DFT results

According to MACE-MPA-0 (machine-learned potential), ordered Hf0.25Zr0.75S2 in Pm has a volume of 20.8 Å³/atom.
According to MACE-MPA-0 (machine-learned potential), L12 trinickel aluminide (+2.4% [001] uniaxial strain, lateral dimensions fixed) has an energy relative to the unstrained cell of 4.017 meV/atom and a uniaxial stress, positive in tension of 4.826 GPa.
At the r²SCAN level, AuInO3 (gold indium oxide) in C2/c shows a computed band gap of 1.38 eV.
At the GGA-PBEsol level, ordered Cd1.5Mg0.5SnO4 in Pm shows a volume of 12.3 Å³/atom.